Task: estimate the transition-state theory on r2SCAN+rVV10 result for the reaction Ru(acac)2(CO)2 → RuC12H14O6* (in which the surface's Si-Si bond parts; Ru(acac)2(CO)2 = bis(acetylacetonato)dicarbonylruthenium) on 2×1-reconstructed Si(100) with both atoms of each dimer terminated by one H apiece (2.36 nm² periodic slab, gas held at 10 Pa) (remark: this method missed its lab check on sticking probabilities; with estimated vibrations).
Answer: base-10 logarithm of the per-site net rate in s⁻¹ at 150 °C, assuming no competing reactions -23.0, base-10 logarithm of the per-site net rate in s⁻¹ at 250 °C, assuming no competing reactions -19.0, base-10 logarithm of the per-site net rate in s⁻¹ at 350 °C, assuming no competing reactions -16.3 and base-10 logarithm of the per-site net rate in s⁻¹ at 450 °C, assuming no competing reactions -14.4

Q: What does transition-state theory on optB88-vdW//r2SCAN+rVV10 give for the reaction MoO2Cl2 → MoO2Cl* + Cl* at a full inhibitor layer of (dimethylamino)trimethylsilane (bound by SiMe3(NMe2) → SiC5H14N* + ½ H2; 1.9 per nm²), less one molecule per cell, on clean Ir(111) (1.59 nm² periodic slab, gas held at 10 Pa) (remark: not checked against measurements; the product can fall back, so it assumes a further step that takes 1 s; with estimated vibrations)?
A: The base-10 logarithm of the per-site net rate in s⁻¹ at 250 °C, assuming no competing reactions is 0.9, the base-10 logarithm of the per-site net rate in s⁻¹ at 400 °C, assuming no competing reactions is 0.8 and the base-10 logarithm of the per-site net rate in s⁻¹ at 550 °C, assuming no competing reactions is -0.7.

Q: What does transition-state theory on rev-vdW-DF2//r2SCAN+rVV10 give for the reaction MoCp2H2 → MoH(C5H5)2* + H* (MoCp2H2 = bis(cyclopentadienyl)dihydridomolybdenum) at a full inhibitor layer of bis(dimethylamino)dimethylsilane (bound by SiMe2(NMe2)2 → SiC4H12N* + C2H6N*; 1.3 per nm²) on clean W(110) (1.48 nm² periodic slab, gas held at 10 Pa) (remark: not checked against measurements; assumes that the H is carried off; from a constrained structure, not a true saddle; the inhibitors move aside, over an unknown barrier; the top may be a constrained point on the way into the layer; with estimated vibrations)?
A: The base-10 logarithm of the per-site net rate in s⁻¹ at 150 °C, assuming no competing reactions is -18.5, the base-10 logarithm of the per-site net rate in s⁻¹ at 250 °C, assuming no competing reactions is -15.0 and the base-10 logarithm of the per-site net rate in s⁻¹ at 350 °C, assuming no competing reactions is -12.7.

Task: estimate the transition-state theory on r2SCAN+rVV10 result for the reaction Si(OH)(OtBu)3 → Si(OH)(OtBu)2* + OtBu* (Si(OH)(OtBu)3 = tris(tert-butoxy)(hydroxy)silane) at a full inhibitor layer of butanethiol (bound by BuSH → C4H9S* + ½ H2; 5.9 per nm²) on bare Mo(110) (1.54 nm² cell, gas at 10 Pa) (remark: not checked against measurements; a structure isn't fully relaxed; a surface atom is drawn up, over an unknown barrier; from a constrained structure, not a true saddle; the final products' energy is unknown; with estimated vibrations).
Answer: base-10 logarithm of the per-site net rate in s⁻¹ at 150 °C, assuming no competing reactions -121.4, base-10 logarithm of the per-site net rate in s⁻¹ at 250 °C, assuming no competing reactions -98.9 and base-10 logarithm of the per-site net rate in s⁻¹ at 350 °C, assuming no competing reactions -83.7

Task: estimate the transition-state theory on optB88-vdW//r2SCAN+rVV10 result for the reaction MoOCl3* + H2 → MoHCl3(OH)* on hydroxylated monoclinic ZrO₂ (-111) surface, 4.5 bridging OH/nm², with the reaction product of O-H* + MoOCl₄ → O-MoOCl₃* + HCl (1.33 nm² periodic slab, gas held at 10 Pa) (remark: not checked against measurements; the product can fall back, so it assumes a further step that takes 1 s; with estimated vibrations).
Answer: base-10 logarithm of the per-site net rate in s⁻¹ at 150 °C, assuming no competing reactions -21.9, base-10 logarithm of the per-site net rate in s⁻¹ at 250 °C, assuming no competing reactions -19.9, base-10 logarithm of the per-site net rate in s⁻¹ at 350 °C, assuming no competing reactions -18.6 and base-10 logarithm of the per-site net rate in s⁻¹ at 450 °C, assuming no competing reactions -17.6

Q: What does transition-state theory on r2SCAN+rVV10 give for the reaction SiH3(NSi2H6) → SiH2(NSi2H6)* + H* at a full inhibitor layer of butanethiol (bound by BuSH → C4H9S* + ½ H2; 6.1 per nm²) on bare Cu(111) (1.48 nm² cell, gas at 10 Pa) (remark: not checked against measurements; a surface atom is drawn up, over an unknown barrier; from a constrained structure, not a true saddle; the final products' energy is unknown; with estimated vibrations)?
A: The base-10 logarithm of the per-site net rate in s⁻¹ at 150 °C, assuming no competing reactions is -35.9, the base-10 logarithm of the per-site net rate in s⁻¹ at 250 °C, assuming no competing reactions is -29.5 and the base-10 logarithm of the per-site net rate in s⁻¹ at 350 °C, assuming no competing reactions is -25.0.

Q: What does transition-state theory on r2SCAN+rVV10 give for the reaction [C6H6N]* + Ru(acac)2(CO)2 → [C6H6N]Ru(acac)2(CO)* + CO (Ru(acac)2(CO)2 = bis(acetylacetonato)dicarbonylruthenium) at a full inhibitor layer of aniline (bound by aniline → C6H6N* + ½ H2; 4.5 per nm²) on bare TiN(100) (1.78 nm² cell, gas at 10 Pa) (remark: not checked against measurements; from a constrained structure, not a true saddle; the final products' energy is unknown; with estimated vibrations)?
A: The base-10 logarithm of the per-site net rate in s⁻¹ at 150 °C, assuming no competing reactions is -68.7, the base-10 logarithm of the per-site net rate in s⁻¹ at 250 °C, assuming no competing reactions is -56.6 and the base-10 logarithm of the per-site net rate in s⁻¹ at 350 °C, assuming no competing reactions is -48.3.

Q: What does transition-state theory on rev-vdW-DF2//r2SCAN+rVV10 give for the reaction MoO2(acac)* + H2 → MoHO(OH)(acac)* on amorphous MoO3 with 4.1 OH per nm² (a model of molybdenum's native oxide), carrying the product of O-H* + MoO2(acac)2 → O-MoO2(acac)* + Hacac (1.46 nm² cell, gas at 10 Pa) (remark: not checked against measurements; a structure isn't fully relaxed; one patch of a glass that a learned potential made; the precursor's own reaction is doubtful; the product can fall back, so it assumes a further step that takes 1 s; with estimated vibrations)?
A: The base-10 logarithm of the per-site net rate in s⁻¹ at 150 °C, assuming no competing reactions is -18.7, the base-10 logarithm of the per-site net rate in s⁻¹ at 250 °C, assuming no competing reactions is -17.1, the base-10 logarithm of the per-site net rate in s⁻¹ at 350 °C, assuming no competing reactions is -16.0 and the base-10 logarithm of the per-site net rate in s⁻¹ at 450 °C, assuming no competing reactions is -15.1.

Task: estimate the transition-state theory on optB88-vdW//r2SCAN+rVV10 result for the reaction O-[C10H23Si]* + Ru(EtCp)2 → O-Ru(EtCp)* + [C10H23Si]EtCp (Ru(EtCp)2 = bis(ethylcyclopentadienyl)ruthenium) at a full inhibitor layer of (dimethylamino)dimethyl(octyl)silane (bound by SiMe2(nOct)(NMe2) + H* → SiC10H23* + C2H7N; 2.8 per nm²), less one molecule per cell, on a-SiO₂ slab with 4.1 surface OH per nm² (1.45 nm² periodic slab, gas held at 10 Pa) (remark: not checked against measurements; from a constrained structure, not a true saddle; one patch of a glass that a learned potential made; the final products' energy is unknown; the reference layer relaxed to a lower form; the slab has a lower form; with estimated vibrations).
Answer: base-10 logarithm of the per-site net rate in s⁻¹ at 150 °C, assuming no competing reactions -55.9, base-10 logarithm of the per-site net rate in s⁻¹ at 250 °C, assuming no competing reactions -45.8 and base-10 logarithm of the per-site net rate in s⁻¹ at 350 °C, assuming no competing reactions -39.0

Task: estimate the transition-state theory on ωB97M-V//r2SCAN+rVV10 result for the reaction [C2H5O]* + Hf(MeCp)2Me(OMe) → Me* + [C2H5O]Hf(MeCp)2(OMe) (Hf(MeCp)2Me(OMe) = methoxo(methyl)bis(methylcyclopentadienyl)hafnium) at a full inhibitor layer of ethanol (bound by EtOH + OH* → C2H5O* + H2O; 5.9 per nm²), less one molecule per cell, on amorphous HfO2 with 6.7 OH per nm² (1.19 nm² cell, gas at 10 Pa) (remark: not checked against measurements; from a constrained structure, not a true saddle; one patch of a glass that a learned potential made; with estimated vibrations).
Answer: base-10 logarithm of the per-site net rate in s⁻¹ at 150 °C, assuming no competing reactions -24.0, base-10 logarithm of the per-site net rate in s⁻¹ at 250 °C, assuming no competing reactions -20.2 and base-10 logarithm of the per-site net rate in s⁻¹ at 350 °C, assuming no competing reactions -17.6

Q: What does transition-state theory on rev-vdW-DF2//r2SCAN+rVV10 give for the reaction WOCl4 → WOCl3* + Cl* at a full inhibitor layer of aniline (bound by aniline + OH* → C6H6N* + H2O; 4.5 per nm²), less one molecule per cell, on a-Al₂O₃ slab with 7.2 surface OH per nm² (1.11 nm² periodic slab, gas held at 10 Pa) (remark: not checked against measurements; from a constrained structure, not a true saddle; one patch of a glass that a learned potential made; the product can fall back, so it assumes a further step that takes 1 s; the slab has a lower form; with estimated vibrations)?
A: The base-10 logarithm of the per-site net rate in s⁻¹ at 250 °C, assuming no competing reactions is -27.6, the base-10 logarithm of the per-site net rate in s⁻¹ at 400 °C, assuming no competing reactions is -24.8 and the base-10 logarithm of the per-site net rate in s⁻¹ at 550 °C, assuming no competing reactions is -23.0.

Q: What does transition-state theory on optB88-vdW//r2SCAN+rVV10 give for the reaction O-H* + MoOCl4 → O-MoCl4(OH)* on hydroxylated rutile SnO₂(110), with 4.7 terminal OH and 4.7 bridging OH per nm² (1.29 nm² periodic slab, gas held at 10 Pa) (remark: r2SCAN+rVV10 missed its lab check on sticking probabilities; a lower, reacted state exists; includes a surface proton's move; other bonds change too; sensitive to the slab's thickness; the product can fall back, so it assumes a further step that takes 1 s; the saddle may be that of another motion; with estimated vibrations)?
A: The base-10 logarithm of the per-site net rate in s⁻¹ at 150 °C, assuming no competing reactions is -8.1, the base-10 logarithm of the per-site net rate in s⁻¹ at 250 °C, assuming no competing reactions is -9.1, the base-10 logarithm of the per-site net rate in s⁻¹ at 350 °C, assuming no competing reactions is -9.9 and the base-10 logarithm of the per-site net rate in s⁻¹ at 450 °C, assuming no competing reactions is -10.4.

Task: estimate the transition-state theory on HSE06-D3(BJ)//r2SCAN+rVV10 result for the reaction Ru(acac)2* + H2 → RuH(acac)* + Hacac on amorphous Si3N4 with 4.3 NH2 and 4.3 NH per nm², carrying the product of N-H* + Ru(acac)3 → N-Ru(acac)2* + Hacac (2.33 nm² cell, gas at 10 Pa) (remark: not checked against measurements; a higher saddle may lie on the way; an approximate top, which may be no true saddle; its edge-sharing tetrahedra may be unusually reactive; one patch of a glass that a learned potential made; the slab has a lower form).
Answer: base-10 logarithm of the per-site net rate in s⁻¹ at 150 °C, assuming no competing reactions -11.1, base-10 logarithm of the per-site net rate in s⁻¹ at 250 °C, assuming no competing reactions -8.5, base-10 logarithm of the per-site net rate in s⁻¹ at 350 °C, assuming no competing reactions -6.7 and base-10 logarithm of the per-site net rate in s⁻¹ at 450 °C, assuming no competing reactions -5.5

Q: What does transition-state theory on HSE06-D3(BJ)//r2SCAN+rVV10 give for the reaction MoO2Cl2 → MoO2Cl* + Cl* at a full inhibitor layer of (dimethylamino)trimethylsilane (bound by SiMe3(NMe2) + H* → SiC3H9* + C2H7N; 2.8 per nm²), less one molecule per cell, on hydroxylated wurtzite ZnO(0001), with 5.6 bridging OH per nm² (1.44 nm² cell, gas at 10 Pa) (remark: not checked against measurements; the polar slab has an unscreened field; the product can fall back, so it assumes a further step that takes 1 s; with estimated vibrations)?
A: The base-10 logarithm of the per-site net rate in s⁻¹ at 250 °C, assuming no competing reactions is 3.9, the base-10 logarithm of the per-site net rate in s⁻¹ at 400 °C, assuming no competing reactions is 3.3 and the base-10 logarithm of the per-site net rate in s⁻¹ at 550 °C, assuming no competing reactions is 2.9.

Q: What does transition-state theory on optB88-vdW//r2SCAN+rVV10 give for the reaction HfCp(NMe2)3 → Hf(NMe2)3* + C5H5* (HfCp(NMe2)3 = (cyclopentadienyl)tris(dimethylamido)hafnium) on bare TiC(100) (1.21 nm² cell, gas at 10 Pa) (remark: r2SCAN+rVV10 missed its lab check on sticking probabilities; a higher saddle may lie on the way; a structure isn't fully relaxed; the product can fall back, so it assumes a further step that takes 1 s; the saddle covers only part of the step; with estimated vibrations)?
A: The base-10 logarithm of the per-site net rate in s⁻¹ at 150 °C, assuming no competing reactions is -8.8, the base-10 logarithm of the per-site net rate in s⁻¹ at 250 °C, assuming no competing reactions is -11.0, the base-10 logarithm of the per-site net rate in s⁻¹ at 350 °C, assuming no competing reactions is -12.4 and the base-10 logarithm of the per-site net rate in s⁻¹ at 450 °C, assuming no competing reactions is -13.4.

Q: What does transition-state theory on optB88-vdW//r2SCAN+rVV10 give for the reaction MoO2Cl2 → MoO2Cl* + Cl* at a full inhibitor layer of aniline (bound by aniline → C6H6N* + ½ H2; 3.9 per nm²), less one molecule per cell, on bare cubic TaN(100), distorted (1.54 nm² cell, gas at 10 Pa) (remark: not checked against measurements; from a constrained structure, not a true saddle; its electronic state is in doubt; the ideal slab's distortion is peculiar to this cell; with estimated vibrations)?
A: The base-10 logarithm of the per-site net rate in s⁻¹ at 250 °C, assuming no competing reactions is 4.2, the base-10 logarithm of the per-site net rate in s⁻¹ at 400 °C, assuming no competing reactions is 4.1 and the base-10 logarithm of the per-site net rate in s⁻¹ at 550 °C, assuming no competing reactions is 4.0.

Task: estimate the transition-state theory on r2SCAN+rVV10 result for the reaction Ru(dmbd)(CO)3 → Ru(dmbd)(CO)2* + CO (Ru(dmbd)(CO)3 = tricarbonyl(2,3-dimethylbutadiene)ruthenium) on a-InGaZnO₄ slab with 6.9 surface OH per nm² (1.16 nm² periodic slab, gas held at 10 Pa) (remark: this method missed its lab check on sticking probabilities; one patch of a glass that a learned potential made; the slab has a lower form).
Answer: base-10 logarithm of the per-site net rate in s⁻¹ at 150 °C, assuming no competing reactions -8.8, base-10 logarithm of the per-site net rate in s⁻¹ at 250 °C, assuming no competing reactions -7.4, base-10 logarithm of the per-site net rate in s⁻¹ at 350 °C, assuming no competing reactions -6.5 and base-10 logarithm of the per-site net rate in s⁻¹ at 450 °C, assuming no competing reactions -5.7

Task: estimate the transition-state theory on rev-vdW-DF2//r2SCAN+rVV10 result for the reaction Ru(tmm)(CO)3 → C7H5O3Ru* + H* (by C-H scission; Ru(tmm)(CO)3 = tricarbonyl(trimethylenemethane)ruthenium) at a full inhibitor layer of butanoic acid (bound by nPrCOOH → C4H7O2* + ½ H2; 6.3 per nm²), less one molecule per cell, on clean Ru(0001) (1.57 nm² periodic slab, gas held at 10 Pa) (remark: not checked against measurements; assumes that the H is carried off; from a constrained structure, not a true saddle; the inhibitors move aside, over an unknown barrier; the top may be a constrained point on the way into the layer; with estimated vibrations).
Answer: base-10 logarithm of the per-site net rate in s⁻¹ at 150 °C, assuming no competing reactions -25.1, base-10 logarithm of the per-site net rate in s⁻¹ at 250 °C, assuming no competing reactions -20.6 and base-10 logarithm of the per-site net rate in s⁻¹ at 350 °C, assuming no competing reactions -17.6

Q: What does transition-state theory on optB88-vdW//r2SCAN+rVV10 give for the reaction [C6H5N]H* + Hf(NMe2)4 → [C6H5N]Hf(NMe2)3* + HNMe2 (Hf(NMe2)4 = tetrakis(dimethylamido)hafnium) at a full inhibitor layer of aniline (bound by aniline + OH* → C6H6N* + H2O; 3.3 per nm²) on hydroxylated hexagonal La2O3(0001), with 10.0 OH per nm² (1.20 nm² cell, gas at 10 Pa) (remark: not checked against measurements; a higher saddle may lie on the way; an unconfirmed saddle; other bonds change too; the slab has a lower form; the surface has many forms, and lower ones may exist; the true top may be higher; with estimated vibrations)?
A: The base-10 logarithm of the per-site net rate in s⁻¹ at 150 °C, assuming no competing reactions is -15.5, the base-10 logarithm of the per-site net rate in s⁻¹ at 250 °C, assuming no competing reactions is -13.9 and the base-10 logarithm of the per-site net rate in s⁻¹ at 350 °C, assuming no competing reactions is -12.7.